According to DFT-r2SCAN, ordered Na0.75Li0.25 (Immm, No. 71) has an energy of the cheapest swap of two unlike atoms of -0.02 eV.